Relaxed structures from a DFT study of the reaction O-AlH2(NEtMe2)* + O3 → O-AlH(NEtMe2)(OOOH)* (oxidant's insertion; following O-H* + AlH3(NEtMe2) → O-AlH2(NEtMe2)* + H2; the grafted Al is bonded to one O of the surface) on α-cristobalite SiO2(101) with 4.9 single silanols per nm²

They can include metastable forms and reference structures, such as a clean host or a free molecule. Learned potentials proposed many of the starting structures, and made any amorphous part.

A slab (AlC4H28NO64Si32), relaxed in r2SCAN+rVV10 with the first 40 atoms held:
130
Lattice="12.8567 0 0 -2.0524 12.6918 0 0 0 25" pbc="T T F"
H 7.08 2.814 6
H 3.353 5.987 6
H -0.375 9.16 6
H 8.755 12.333 6
H 1.73 0.184 6.474
H 10.859 3.357 6.474
H 7.132 6.53 6.474
H 3.405 9.703 6.474
O 5.86 1.102 7.332
O 2.133 4.275 7.332
O 11.262 7.448 7.332
O 7.535 10.621 7.332
Si 6.589 2.542 7.355
Si 2.862 5.715 7.355
Si -0.866 8.888 7.355
Si 8.264 12.061 7.355
Si 2.254 0.295 7.843
O 9.267 0.518 7.774
Si 11.383 3.467 7.843
O 5.539 3.691 7.774
Si 7.656 6.64 7.843
O 1.812 6.864 7.774
Si 3.929 9.813 7.843
O 10.941 10.037 7.774
O 0 2.816 7.898
O 9.129 5.989 7.898
O 5.402 9.162 7.898
O 1.675 12.335 7.898
Si 5.232 0.017 8.345
O 2.383 1.84 8.29
Si 1.505 3.19 8.345
O 11.512 5.013 8.29
Si 10.634 6.363 8.345
O 7.785 8.186 8.29
Si 6.907 9.536 8.345
O 4.058 11.358 8.29
O 7.806 2.577 8.414
O 4.078 5.75 8.414
O 0.351 8.923 8.414
O 9.481 12.096 8.414
Si 10.773 11.237 8.844
Si 9.104 1.72 8.851
O 10.408 2.674 8.863
Si 5.38 4.894 8.85
O 6.682 5.849 8.863
Si 1.65 8.067 8.855
O 2.955 9.017 8.864
O -0.776 12.187 8.867
O 5.26 0.639 9.836
O 1.534 3.794 9.843
O 10.685 7.008 9.821
O 6.944 10.17 9.826
O 8.898 1.155 10.347
O 10.505 10.642 10.319
O 5.202 4.332 10.354
O 1.456 7.512 10.363
O 9.283 5.283 11.203
O 5.497 8.494 11.232
O 1.769 11.658 11.24
Si 4.621 0.372 11.296
O 0.094 2.135 11.299
Si 0.905 3.534 11.304
Si 10.029 6.719 11.258
Si 6.288 9.908 11.271
O -0.098 4.758 11.647
O 8.974 7.888 11.607
O 5.275 11.109 11.623
O 3.623 1.59 11.66
Si 11.055 10.802 11.827
Si 9.416 1.329 11.872
Si 5.706 4.535 11.88
Si 1.938 7.718 11.896
O -0.333 10.149 11.925
O 10.88 0.679 12.043
O 7.185 3.932 12.101
O 3.411 7.095 12.118
O -1.661 12.354 12.248
O 9.558 2.889 12.283
O 5.8 6.097 12.284
O 2.04 9.269 12.33
Si 1.159 10.638 12.349
O 5.788 0.365 12.418
Si 12.417 1.043 12.379
O 2.07 3.542 12.425
Si 8.736 4.273 12.352
O 11.182 6.746 12.393
Si 4.955 7.469 12.368
O 7.453 9.889 12.395
Si 8.767 9.02 12.747
O 8.37 0.571 12.836
Si 3.418 2.728 12.795
O 4.681 3.74 12.838
Si -0.348 5.896 12.766
O 10.047 10.008 12.823
Si 5.077 12.227 12.784
O 0.905 6.916 12.858
O 8.948 5 13.803
O 5.128 8.171 13.835
O 1.185 11.322 13.778
O -0.243 1.672 13.862
H 9.846 4.945 14.158
O -0.692 5.205 14.203
H 8.682 7.351 14.222
H 6.033 8.223 14.169
O 8.477 8.293 14.178
H 4.748 10.574 14.23
O 4.953 11.515 14.234
O 3.168 2.083 14.263
H -0.278 4.354 14.388
H 0.282 1.129 14.474
H -0.808 9.337 14.559
H 3.915 1.766 14.779
H 1.396 8.926 14.941
Al 0.571 11.912 15.278
H -0.929 12.493 15.282
C -0.962 9.514 15.623
H 11.047 10.184 15.75
H 3.003 10.609 15.912
C 1.386 9.166 16.004
H -1.168 8.558 16.116
H 3.491 8.932 16.157
N 0.257 10.13 16.203
H 1.635 12.688 16.178
C 2.745 9.682 16.425
H 1.129 8.247 16.546
H 2.818 9.853 17.499
C 0.028 10.387 17.639
H -0.82 11.064 17.745
H 0.907 10.855 18.075
H -0.193 9.451 18.162

A slab (AlC4H28NO64Si32), relaxed in r2SCAN+rVV10 with the first 40 atoms held:
130
Lattice="12.8567 0 0 -2.0524 12.6918 0 0 0 25" pbc="T T F"
H 7.08 2.814 6
H 3.353 5.987 6
H -0.375 9.16 6
H 8.755 12.333 6
H 1.73 0.184 6.474
H 10.859 3.357 6.474
H 7.132 6.53 6.474
H 3.405 9.703 6.474
O 5.86 1.102 7.332
O 2.133 4.275 7.332
O 11.262 7.448 7.332
O 7.535 10.621 7.332
Si 6.589 2.542 7.355
Si 2.862 5.715 7.355
Si -0.866 8.888 7.355
Si 8.264 12.061 7.355
Si 2.254 0.295 7.843
O 9.267 0.518 7.774
Si 11.383 3.467 7.843
O 5.539 3.691 7.774
Si 7.656 6.64 7.843
O 1.812 6.864 7.774
Si 3.929 9.813 7.843
O 10.941 10.037 7.774
O 0 2.816 7.898
O 9.129 5.989 7.898
O 5.402 9.162 7.898
O 1.675 12.335 7.898
Si 5.232 0.017 8.345
O 2.383 1.84 8.29
Si 1.505 3.19 8.345
O 11.512 5.013 8.29
Si 10.634 6.363 8.345
O 7.785 8.186 8.29
Si 6.907 9.536 8.345
O 4.058 11.358 8.29
O 7.806 2.577 8.414
O 4.078 5.75 8.414
O 0.351 8.923 8.414
O 9.481 12.096 8.414
Si 10.773 11.237 8.844
Si 9.105 1.72 8.85
O 10.408 2.674 8.863
Si 5.38 4.894 8.85
O 6.682 5.848 8.864
Si 1.649 8.067 8.854
O 2.956 9.016 8.864
O -0.776 12.187 8.867
O 5.267 0.646 9.833
O 1.534 3.791 9.845
O 10.689 7.005 9.823
O 6.939 10.166 9.828
O 8.902 1.154 10.347
O 10.498 10.64 10.316
O 5.2 4.33 10.354
O 1.453 7.511 10.362
O 9.287 5.278 11.2
O 5.506 8.487 11.245
O 1.78 11.65 11.21
Si 4.626 0.367 11.289
O 0.096 2.13 11.303
Si 0.91 3.528 11.308
Si 10.032 6.713 11.258
Si 6.293 9.904 11.278
O 8.977 7.882 11.609
O 5.278 11.102 11.636
O 3.62 1.578 11.659
O -0.09 4.752 11.658
Si 11.06 10.795 11.82
Si 9.421 1.327 11.871
Si 5.707 4.527 11.879
Si 1.941 7.718 11.893
O -0.325 10.145 11.898
O 10.884 0.675 12.045
O 7.188 3.926 12.092
O 3.411 7.087 12.108
O -1.656 12.346 12.244
O 9.563 2.887 12.284
Si 8.737 4.269 12.349
O 5.797 6.087 12.29
O 2.046 9.269 12.324
Si 1.164 10.639 12.324
O 5.786 0.357 12.415
Si 12.422 1.035 12.38
O 2.075 3.531 12.43
O 11.185 6.737 12.397
Si 4.953 7.46 12.374
O 7.464 9.888 12.395
Si 8.775 9.015 12.749
O 8.373 0.572 12.835
Si 3.423 2.714 12.796
O 4.687 3.724 12.837
Si -0.341 5.895 12.77
O 10.06 9.998 12.82
Si 5.081 12.228 12.79
O 0.906 6.921 12.859
O 1.189 11.339 13.743
O 8.941 4.997 13.8
O 5.101 8.153 13.846
O -0.235 1.658 13.865
H 9.835 4.936 14.165
O -0.671 5.216 14.218
H 8.68 7.345 14.221
H 6.002 8.241 14.183
O 8.491 8.291 14.181
O 4.971 11.54 14.25
O 3.184 2.065 14.265
H 4.647 10.634 14.274
H -0.258 4.366 14.404
H -0.4 9.075 14.401
H 0.284 1.107 14.476
H 3.943 1.774 14.778
H 1.914 9.315 15.05
H 11.218 9.963 15.308
Al 0.58 11.866 15.268
H -0.921 12.447 15.283
C -0.76 9.326 15.398
H -1.037 8.407 15.92
H 0.922 7.246 16.022
C 1.597 9.314 16.095
N 0.296 10.056 16.139
H 1.661 12.571 16.205
H 2.577 7.483 16.554
C 1.568 7.89 16.62
H 2.312 9.921 16.654
C -0.148 10.291 17.528
H -1.046 10.909 17.508
H 1.257 7.83 17.664
H -0.379 9.351 18.032
H 0.636 10.817 18.071

A slab (AlC4H28NO64Si32), relaxed in r2SCAN+rVV10 with the first 40 atoms held:
130
Lattice="12.8567 0 0 -2.0524 12.6918 0 0 0 25" pbc="T T F"
H 7.08 2.814 6
H 3.353 5.987 6
H -0.375 9.16 6
H 8.755 12.333 6
H 1.73 0.184 6.474
H 10.859 3.357 6.474
H 7.132 6.53 6.474
H 3.405 9.703 6.474
O 5.86 1.102 7.332
O 2.133 4.275 7.332
O 11.262 7.448 7.332
O 7.535 10.621 7.332
Si 6.589 2.542 7.355
Si 2.862 5.715 7.355
Si -0.866 8.888 7.355
Si 8.264 12.061 7.355
Si 2.254 0.294 7.843
O 9.266 0.518 7.774
Si 11.383 3.467 7.843
O 5.539 3.691 7.774
Si 7.656 6.64 7.843
O 1.812 6.864 7.774
Si 3.929 9.813 7.843
O 10.942 10.037 7.774
O 0 2.816 7.898
O 9.129 5.989 7.898
O 5.402 9.162 7.898
O 1.675 12.335 7.898
Si 5.232 0.017 8.345
O 2.383 1.84 8.29
Si 1.505 3.19 8.345
O 11.512 5.013 8.29
Si 10.634 6.363 8.345
O 7.785 8.186 8.29
Si 6.907 9.536 8.345
O 4.058 11.358 8.29
O 7.806 2.577 8.414
O 4.078 5.75 8.414
O 0.351 8.923 8.414
O 9.48 12.096 8.414
Si 9.107 1.72 8.85
Si 5.379 4.892 8.848
Si 10.774 11.237 8.848
O 10.409 2.676 8.864
O 6.68 5.849 8.863
Si 1.648 8.064 8.851
O 2.953 9.017 8.865
O -0.775 12.187 8.867
O 5.258 0.653 9.828
O 1.546 3.805 9.838
O 10.691 7.013 9.818
O 6.906 10.163 9.838
O 8.924 1.152 10.349
O 5.205 4.303 10.341
O 1.448 7.474 10.342
O 10.514 10.665 10.334
O 9.28 5.296 11.192
Si 4.632 0.381 11.29
O 0.158 2.093 11.267
Si 0.919 3.52 11.293
Si 10.04 6.723 11.257
O 5.521 8.514 11.329
Si 6.312 9.926 11.32
O 1.832 11.64 11.253
O -0.119 4.708 11.648
O 8.999 7.897 11.618
O 3.602 1.573 11.659
O 5.321 11.127 11.734
Si 11.097 10.797 11.836
Si 9.455 1.346 11.867
Si 5.727 4.51 11.858
Si 1.961 7.659 11.865
O -0.287 10.153 11.886
O 10.919 0.697 12.056
O 7.204 3.896 12.073
O 3.432 7.027 12.06
O 5.834 6.072 12.24
O 9.602 2.909 12.258
Si 8.746 4.273 12.334
O 2.068 9.211 12.286
Si 1.211 10.59 12.33
O -1.623 12.345 12.29
O 5.811 0.438 12.395
Si 12.461 1.038 12.373
O 2.078 3.547 12.423
O 11.202 6.728 12.385
Si 4.96 7.424 12.39
O 7.518 9.919 12.4
O 8.413 0.605 12.846
Si 3.426 2.727 12.783
O 4.702 3.718 12.824
Si -0.341 5.863 12.758
O 0.936 6.855 12.836
Si 8.813 9.026 12.765
O 10.111 9.992 12.838
Si 5.085 12.303 12.824
O 8.937 4.991 13.792
O 1.243 11.231 13.776
O -0.223 1.707 13.851
O 5.041 7.996 13.907
H 9.832 4.944 14.155
O -0.683 5.185 14.202
H 8.671 7.351 14.224
H 5.902 8.293 14.222
O 8.521 8.304 14.194
O 3.174 2.095 14.26
O 4.854 11.683 14.302
H 0.541 1.423 14.364
H -0.3 4.317 14.37
H 3.937 1.747 14.736
H 0.212 8.334 14.816
H 2.285 8.93 14.775
H 4.118 12.077 14.798
H -0.719 9.832 14.978
Al 1.317 11.777 15.394
C -0.348 8.957 15.513
H 3.599 9.83 15.516
H 2.659 12.667 15.629
C 2.698 9.256 15.724
H -1.218 8.385 15.838
H -0.017 12.324 16.072
H 2.951 8.385 16.335
N 1.715 10.107 16.442
C 0.462 9.339 16.735
H 0.757 8.446 17.299
H -0.136 9.972 17.394
H 3.252 11.034 17.548
C 2.307 10.527 17.733
H 1.625 11.211 18.239
H 2.479 9.653 18.367

A slab (AlC4H28NO67Si32), relaxed in r2SCAN+rVV10 with the first 40 atoms held:
133
Lattice="12.8567 0 0 -2.0524 12.6918 0 0 0 25" pbc="T T F"
H 7.08 2.814 6
H 3.353 5.987 6
H -0.375 9.16 6
H 8.755 12.333 6
H 1.73 0.184 6.474
H 10.859 3.357 6.474
H 7.132 6.53 6.474
H 3.405 9.703 6.474
O 5.86 1.102 7.332
O 2.133 4.275 7.332
O 11.262 7.448 7.332
O 7.535 10.621 7.332
Si 6.589 2.542 7.355
Si 2.862 5.715 7.355
Si -0.866 8.888 7.355
Si 8.264 12.061 7.355
Si 2.254 0.295 7.843
O 9.267 0.518 7.774
Si 11.383 3.467 7.843
O 5.539 3.691 7.774
Si 7.656 6.64 7.843
O 1.812 6.864 7.774
Si 3.929 9.813 7.843
O 10.941 10.037 7.774
O 0 2.816 7.898
O 9.129 5.989 7.898
O 5.402 9.162 7.898
O 1.675 12.335 7.898
Si 5.232 0.017 8.345
O 2.383 1.84 8.29
Si 1.505 3.19 8.345
O 11.512 5.013 8.29
Si 10.634 6.363 8.345
O 7.785 8.186 8.29
Si 6.907 9.536 8.345
O 4.058 11.358 8.29
O 7.806 2.577 8.414
O 4.078 5.75 8.414
O 0.351 8.923 8.414
O 9.481 12.096 8.414
Si 5.377 4.893 8.847
Si 1.648 8.063 8.838
Si 9.104 1.719 8.857
O 10.407 2.674 8.863
O 6.679 5.85 8.865
O 2.954 9.015 8.866
Si 10.787 11.238 8.856
O -0.777 12.201 8.861
O 5.246 0.701 9.799
O 1.516 3.818 9.836
O 10.65 7.003 9.826
O 6.916 10.153 9.839
O 5.173 4.33 10.345
O 1.425 7.43 10.302
O 8.911 1.153 10.359
O 10.664 10.648 10.359
Si 4.594 0.45 11.248
O 1.791 11.709 11.212
O 0.07 2.179 11.284
Si 0.868 3.586 11.296
O 9.212 5.357 11.282
Si 10.019 6.76 11.286
Si 6.293 9.965 11.312
O 5.524 8.537 11.379
O 3.564 1.638 11.609
O 9.005 7.969 11.646
O 5.278 11.169 11.645
O -0.136 4.801 11.651
Si 1.962 7.662 11.803
Si 9.406 1.344 11.893
Si 5.692 4.511 11.865
Si -1.688 10.882 11.887
O 7.159 3.875 12.048
O 3.423 6.992 11.991
O 10.872 0.702 12.097
O 2.146 9.228 12.111
O -0.214 10.293 12.187
O -1.624 12.451 12.243
O 5.784 0.518 12.333
O 9.538 2.909 12.281
O 5.828 6.076 12.275
Si 12.406 1.106 12.386
O 2.03 3.582 12.424
Si 8.69 4.275 12.375
O 11.189 6.773 12.397
Si 4.927 7.409 12.367
O 7.492 9.991 12.407
Si 1.369 10.632 12.358
Si 3.373 2.754 12.771
O 4.648 3.748 12.831
Si -0.331 5.944 12.786
O 0.936 6.948 12.82
Si 8.822 9.127 12.756
O 10.106 10.103 12.838
Si 5.005 12.315 12.775
O 8.366 0.576 12.864
O 1.817 11.184 13.779
O 12.529 1.719 13.883
O 8.926 4.862 13.873
O 4.923 7.985 13.912
H 8.682 5.776 14.056
H 0.552 1.955 14.198
O 3.093 2.079 14.221
O 8.575 8.345 14.169
H 5.745 8.403 14.22
O 4.637 11.63 14.179
O -0.461 5.337 14.28
H 11.619 4.796 14.458
H 3.791 1.562 14.641
H 5.72 10.824 14.818
H 1.816 8.396 14.914
H 8.326 8.871 14.934
H 4.015 8.951 14.941
Al 3.001 11.402 15.037
H -0.017 10.01 15.166
O 6.088 10.014 15.351
H 0.151 12.247 15.533
H 0.422 7.608 15.609
O 3.765 9.65 15.619
C 1.187 8.361 15.804
H 5.102 0.085 15.853
C 0.51 9.689 16.065
O 5.084 9.909 16.31
N 1.398 10.822 16.459
C 0.532 12.019 16.528
H 1.785 8.015 16.646
H 3.16 0.175 16.893
H -0.24 9.572 16.86
H -0.31 11.834 17.205
H 2.561 9.686 17.806
C 1.967 10.596 17.798
H 2.609 11.439 18.054
H 1.171 10.514 18.548

A slab (AlC4H28NO67Si32), relaxed in r2SCAN+rVV10 with the first 40 atoms held:
133
Lattice="12.8567 0 0 -2.0524 12.6918 0 0 0 25" pbc="T T F"
H 7.08 2.814 6
H 3.353 5.987 6
H -0.375 9.16 6
H 8.755 12.333 6
H 1.73 0.184 6.474
H 10.859 3.357 6.474
H 7.132 6.53 6.474
H 3.405 9.703 6.474
O 5.86 1.102 7.332
O 2.133 4.275 7.332
O 11.262 7.448 7.332
O 7.535 10.621 7.332
Si 6.589 2.542 7.355
Si 2.862 5.715 7.355
Si -0.866 8.888 7.355
Si 8.264 12.061 7.355
Si 2.254 0.295 7.843
O 9.267 0.518 7.774
Si 11.383 3.467 7.843
O 5.539 3.691 7.774
Si 7.656 6.64 7.843
O 1.812 6.864 7.774
Si 3.929 9.813 7.843
O 10.941 10.037 7.774
O 0 2.816 7.898
O 9.129 5.989 7.898
O 5.402 9.162 7.898
O 1.675 12.335 7.898
Si 5.232 0.017 8.345
O 2.383 1.84 8.29
Si 1.505 3.19 8.345
O 11.512 5.013 8.29
Si 10.634 6.363 8.345
O 7.785 8.186 8.29
Si 6.907 9.536 8.345
O 4.058 11.358 8.29
O 7.806 2.577 8.414
O 4.078 5.75 8.414
O 0.351 8.923 8.414
O 9.481 12.096 8.414
Si 5.376 4.891 8.849
Si 1.646 8.062 8.842
Si 9.106 1.719 8.854
O 10.407 2.676 8.863
O 6.679 5.848 8.866
O 2.953 9.015 8.866
Si 10.786 11.239 8.851
O -0.775 12.2 8.862
O 5.254 0.706 9.8
O 1.544 3.834 9.823
O 10.64 6.993 9.834
O 6.899 10.155 9.841
O 5.169 4.309 10.34
O 1.411 7.435 10.308
O 8.946 1.133 10.356
O 10.642 10.661 10.353
Si 4.6 0.418 11.241
O 0.102 2.159 11.226
O 1.84 11.66 11.169
Si 0.889 3.573 11.267
O 9.236 5.368 11.337
Si 10.031 6.777 11.313
Si 6.313 9.934 11.329
O 5.533 8.518 11.374
O 3.55 1.578 11.632
O -0.131 4.771 11.623
O 9.046 7.997 11.688
O 5.285 11.128 11.707
Si 1.98 7.634 11.806
Si 9.45 1.358 11.882
Si 5.692 4.474 11.861
O 3.444 6.966 11.934
Si -1.675 10.874 11.868
O 7.163 3.838 12.026
O 10.916 0.732 12.137
O 2.155 9.196 12.14
O -0.201 10.265 12.105
O 9.565 2.923 12.243
O -1.581 12.445 12.242
O 5.794 0.494 12.331
O 5.817 6.03 12.285
Si 1.375 10.603 12.321
Si 12.467 1.111 12.364
O 2.043 3.575 12.402
Si 8.676 4.268 12.39
O 11.229 6.784 12.402
Si 4.944 7.385 12.364
O 7.52 9.998 12.401
Si 5.04 12.339 12.748
O 8.399 0.586 12.85
Si 3.365 2.72 12.771
O 4.659 3.688 12.827
Si -0.319 5.907 12.763
O 0.964 6.893 12.826
Si 8.845 9.153 12.81
O 10.145 10.117 12.847
O 1.75 11.217 13.732
O -0.159 1.785 13.835
O 8.708 4.836 13.904
O 5.015 8.016 13.865
H 0.761 1.8 14.137
O 3.023 2.07 14.22
O -0.592 5.221 14.211
H 9.519 5.235 14.235
O 4.608 11.767 14.233
H -0.405 4.279 14.291
O 8.648 8.523 14.286
H 5.085 7.408 14.604
H 3.673 1.489 14.656
H 7.787 8.659 14.697
H 5.266 11.251 14.734
H -0.138 9.857 14.938
H -0.342 12.12 15.02
H 2.038 8.683 15.143
Al 2.611 11.526 15.201
H 4.666 0.395 15.612
H 0.708 7.644 15.637
O 6.309 9.977 15.583
C 1.262 8.546 15.898
C 0.296 9.713 15.929
H 3.497 10.462 16.05
C -0.128 12.068 16.087
N 0.891 11.025 16.327
H 2.303 0.34 16.423
O 5.52 9.583 16.521
H -0.534 9.506 16.617
H -1.05 11.831 16.63
O 5.488 8.346 16.744
H 1.747 8.374 16.86
C 1.24 11.026 17.758
H 1.968 10.245 17.962
H 1.685 11.988 18.013
H 0.347 10.867 18.372

A slab (AlC4H28NO67Si32), relaxed in r2SCAN+rVV10 with the first 40 atoms held:
133
Lattice="12.8567 0 0 -2.0524 12.6918 0 0 0 25" pbc="T T F"
H 7.08 2.814 6
H 3.353 5.987 6
H -0.375 9.16 6
H 8.755 12.333 6
H 1.73 0.184 6.474
H 10.859 3.357 6.474
H 7.132 6.53 6.474
H 3.405 9.703 6.474
O 5.86 1.102 7.332
O 2.133 4.275 7.332
O 11.262 7.448 7.332
O 7.535 10.621 7.332
Si 6.589 2.542 7.355
Si 2.862 5.715 7.355
Si -0.866 8.888 7.355
Si 8.264 12.061 7.355
Si 2.254 0.295 7.843
O 9.267 0.518 7.774
Si 11.383 3.467 7.843
O 5.539 3.691 7.774
Si 7.656 6.64 7.843
O 1.812 6.864 7.774
Si 3.929 9.813 7.843
O 10.941 10.037 7.774
O 0 2.816 7.898
O 9.129 5.989 7.898
O 5.402 9.162 7.898
O 1.675 12.335 7.898
Si 5.232 0.017 8.345
O 2.383 1.84 8.29
Si 1.505 3.19 8.345
O 11.512 5.013 8.29
Si 10.634 6.363 8.345
O 7.785 8.186 8.29
Si 6.907 9.536 8.345
O 4.058 11.358 8.29
O 7.806 2.577 8.414
O 4.078 5.75 8.414
O 0.351 8.923 8.414
O 9.481 12.096 8.414
Si 1.643 8.061 8.842
Si 9.107 1.72 8.855
O 10.408 2.676 8.864
Si 5.378 4.893 8.855
O 6.681 5.849 8.863
O 2.952 9.011 8.866
Si 10.786 11.237 8.855
O -0.776 12.2 8.862
O 5.237 0.694 9.804
O 1.539 3.827 9.827
O 10.657 7.014 9.821
O 6.908 10.153 9.842
O 1.369 7.428 10.298
O 8.942 1.154 10.364
O 5.2 4.336 10.362
O 10.643 10.658 10.359
Si 4.577 0.427 11.248
O 0.099 2.151 11.238
O 9.226 5.344 11.237
O 1.795 11.679 11.21
Si 0.878 3.57 11.269
Si 10.009 6.762 11.27
Si 6.298 9.926 11.319
O 5.518 8.513 11.357
O 3.547 1.61 11.626
O -0.154 4.765 11.61
O 8.993 7.961 11.637
O 5.286 11.138 11.68
Si 1.938 7.631 11.795
Si 9.431 1.371 11.895
Si 5.678 4.533 11.899
O 3.402 6.964 11.888
Si -1.705 10.862 11.888
O 7.156 3.927 12.128
O 2.111 9.193 12.119
O 10.897 0.755 12.16
O -0.232 10.268 12.159
O 5.782 0.5 12.327
O 9.538 2.936 12.276
O 5.784 6.089 12.324
O -1.625 12.431 12.268
Si 12.453 1.114 12.383
O 2.024 3.589 12.411
Si 8.698 4.311 12.374
O 11.181 6.773 12.386
Si 4.871 7.424 12.375
O 7.494 9.969 12.412
Si 1.351 10.602 12.355
Si -0.361 5.904 12.742
Si 5.024 12.337 12.731
Si 3.355 2.741 12.776
O 4.639 3.721 12.835
O 0.922 6.886 12.818
Si 8.814 9.101 12.777
O 10.095 10.086 12.841
O 8.378 0.591 12.852
O -0.157 1.79 13.85
O 8.907 5.012 13.835
O 1.76 11.176 13.772
O 4.707 8.038 13.858
H 0.765 1.79 14.147
O 3.016 2.073 14.216
H 9.813 4.996 14.174
O -0.699 5.207 14.179
O 8.575 8.415 14.233
O 4.581 11.732 14.196
H -0.332 4.33 14.334
H 8.629 7.453 14.272
H 5.439 8.255 14.445
H 3.665 1.486 14.65
H 5.194 11.161 14.686
H -0.062 9.821 15.001
H -0.301 12.082 15.079
H 2.147 8.685 15.215
Al 2.661 11.522 15.22
H 4.657 0.407 15.576
H 0.822 7.627 15.681
O 6.625 10.662 15.829
C 1.362 8.534 15.957
C 0.379 9.687 15.989
H 3.615 10.536 16.107
C -0.077 12.035 16.144
O 6.239 8.567 16.208
N 0.959 11.008 16.377
H 2.343 0.313 16.476
O 6.796 9.641 16.559
H -0.445 9.472 16.685
H -0.99 11.786 16.696
H 1.837 8.359 16.923
C 1.325 11.019 17.802
H 2.073 10.255 17.998
H 1.752 11.992 18.05
H 0.443 10.844 18.428

A slab (AlC4H28NO67Si32), relaxed in r2SCAN+rVV10 with the first 40 atoms held:
133
Lattice="12.8567 0 0 -2.0524 12.6918 0 0 0 25" pbc="T T F"
H 7.08 2.814 6
H 3.353 5.987 6
H -0.375 9.16 6
H 8.755 12.333 6
H 1.73 0.184 6.474
H 10.859 3.357 6.474
H 7.132 6.53 6.474
H 3.405 9.703 6.474
O 5.86 1.102 7.332
O 2.133 4.275 7.332
O 11.262 7.448 7.332
O 7.535 10.621 7.332
Si 6.589 2.542 7.355
Si 2.862 5.715 7.355
Si -0.866 8.888 7.355
Si 8.264 12.061 7.355
Si 2.254 0.294 7.843
O 9.266 0.518 7.774
Si 11.383 3.467 7.843
O 5.539 3.691 7.774
Si 7.656 6.64 7.843
O 1.812 6.864 7.774
Si 3.929 9.813 7.843
O 10.942 10.037 7.774
O 0 2.816 7.898
O 9.129 5.989 7.898
O 5.402 9.162 7.898
O 1.675 12.335 7.898
Si 5.232 0.017 8.345
O 2.383 1.84 8.29
Si 1.505 3.19 8.345
O 11.512 5.013 8.29
Si 10.634 6.363 8.345
O 7.785 8.186 8.29
Si 6.907 9.536 8.345
O 4.058 11.358 8.29
O 7.806 2.577 8.414
O 4.078 5.75 8.414
O 0.351 8.923 8.414
O 9.48 12.096 8.414
Si 1.65 8.065 8.85
Si 10.776 11.237 8.846
Si 9.107 1.719 8.852
O 10.409 2.676 8.864
Si 5.379 4.893 8.854
O 6.681 5.848 8.864
O 2.954 9.018 8.864
O -0.776 12.191 8.866
O 5.252 0.65 9.832
O 1.512 3.829 9.829
O 10.679 7.012 9.817
O 6.93 10.171 9.83
O 1.452 7.475 10.341
O 10.543 10.644 10.329
O 8.928 1.148 10.351
O 5.198 4.325 10.358
O 9.255 5.307 11.207
O 1.775 11.656 11.234
Si 4.619 0.374 11.292
O 0.141 2.126 11.275
Si 0.889 3.563 11.289
Si 10.017 6.735 11.254
O 5.524 8.485 11.257
Si 6.296 9.909 11.287
O 8.979 7.918 11.601
O 3.607 1.578 11.672
O -0.143 4.745 11.676
O 5.276 11.1 11.661
Si 11.087 10.81 11.84
Si 9.429 1.344 11.879
Si 5.701 4.516 11.886
Si 1.962 7.68 11.863
O -0.302 10.167 11.986
O 10.898 0.712 12.097
O 7.18 3.91 12.102
O 3.431 7.049 12.072
O 9.563 2.907 12.268
O 5.813 6.076 12.292
O 2.085 9.237 12.253
Si 1.222 10.606 12.345
O -1.641 12.367 12.251
O 5.789 0.377 12.406
Si 12.445 1.063 12.373
O 2.075 3.6 12.387
Si 8.726 4.282 12.352
O 11.176 6.763 12.38
Si 4.962 7.446 12.371
O 7.474 9.916 12.398
O 8.377 0.582 12.833
Si 3.387 2.736 12.78
O 4.672 3.717 12.846
Si -0.36 5.919 12.772
O 0.926 6.896 12.832
Si 8.784 9.041 12.753
O 10.069 10.025 12.832
Si 5.078 12.245 12.795
O 8.939 4.999 13.807
O 5.087 8.127 13.846
O 1.343 11.253 13.787
O -0.224 1.678 13.867
H 0.687 1.826 14.155
O 2.992 2.129 14.232
H 9.834 4.936 14.166
O -0.725 5.321 14.24
H 8.703 7.368 14.225
H 5.977 8.203 14.209
O 8.5 8.311 14.181
O 4.932 11.606 14.273
H 4.648 10.691 14.364
H 3.53 1.462 14.702
H -0.117 4.703 14.666
H -0.823 9.936 14.748
H -1.021 12.201 14.833
H 1.22 8.66 15.416
Al 1.785 11.481 15.434
H -0.247 7.702 15.585
H 4.016 0.35 15.792
O 0.976 3.499 15.788
C -0.594 9.789 15.804
C -0.936 12.164 15.917
C 0.288 8.57 15.974
H 2.818 10.467 16.088
H 1.499 0.426 16.281
O 2.06 3.975 16.267
H -1.549 9.656 16.326
N 0.001 11.076 16.29
H -1.924 11.976 16.348
O 2.791 3.181 16.902
H 0.53 8.369 17.018
C 0.168 11.063 17.757
H 0.883 10.295 18.042
H 0.549 12.033 18.077
H -0.793 10.873 18.246
